Task: estimate the DFT (r2SCAN) result for Tl2AgSb (Amm2).
Answer: E_form 0.06 eV per atom

Q: What does DFT (r2SCAN) give for Rh2GaAs (Pmc21)?
A: The E_form is -0.58 eV per atom.

Q: What does PET-OMat-S (machine-learned potential) give for Ga1 Hf6 In1 N1 (F-43m)?
A: The E_form is -0.53 eV per atom.

Task: estimate the PBEsol+D3 result for Li2 Mg1 S4 Sn1 (I-42m) (remark: doubtful: it includes the strain energy of another functional's geometry).
Answer: E_form -1.14 eV per atom

Q: What does MACE-MPA-0 (machine-learned potential) give for BaCuGe2 (R-3m)?
A: The E_form is -0.33 eV per atom.

Task: estimate the vdW-DF2 result for Fe4P5O13 (P-1) (remark: not the ground state; doubtful: it includes the strain energy of another functional's geometry).
Answer: E_form -1.60 eV per atom

Q: What does RPA@r2SCAN give for C2 Mg2 Ta1 Ti3 (P3m1)?
A: The E_form is -0.45 eV per atom.

Q: What does DFT (r2SCAN) give for Al2 Lu1 O6 Y1 (P-3m1)?
A: The E_form is -3.58 eV per atom.

Q: What does MS1 give for Nb1 Pt1 S8 Sn2 (P2/m) (remark: doubtful: it includes the strain energy of another functional's geometry)?
A: The E_form is -0.46 eV per atom.

Task: estimate the rVV10 result for C10 Cd1 Mn2 O10 (P-1).
Answer: E_form -0.86 eV per atom

Task: estimate the rev-vdW-DF2 result for Sb2 Se1 Te2 (R3m).
Answer: E_form -0.18 eV per atom

Task: estimate the DFT (PBEsol) result for PdCuAsO (P4/nmm).
Answer: E_form -0.32 eV per atom

Task: estimate the TM result for Sc3P2Bi (P63/mmc) (remark: doubtful: it includes the strain energy of another functional's geometry).
Answer: E_form -1.28 eV per atom

Q: What does DFT (r2SCAN) give for Au2 Cu4 Pt1 (Cmmm)?
A: The E_form is -0.06 eV per atom.

Task: estimate the PET-MAD-S 1.6 (machine-learned potential) result for Ca2NbN3 (C2/c).
Answer: E_form -1.36 eV per atom

Experimentally, GeS (Pnma) has a formation enthalpy of -69 kJ/mol (298 K).
Task: estimate the rev-vdW-DF2 result for rock-salt GeS (Fm-3m).
Answer: E_form -0.36 eV per atom